DFT results

formula; functional; reaction entropy at 298 K and 1 bar [J/(mol K)]; zero-point contribution to the reaction enthalpy [kJ/mol]
SiCl4 + H2O → SiCl3OH + HCl (gas-phase protonolysis); ωB97X-D3(BJ); 18.3; -5.5
the gas-phase ligand exchange MoF6 + SiH2Cl2 → MoHF5 + SiHCl2F; ωB97X-D3(BJ); 26.9; 3.1